1.3 um GaP (dopant conc. 1E+16 cm-3) by PBEsol -> formation energy relative to the binaries 0.0 meV per atom
GaInSb2 deformed to −1.9% strain by PBEsol -> formation energy relative to the binaries 15.6 meV per atom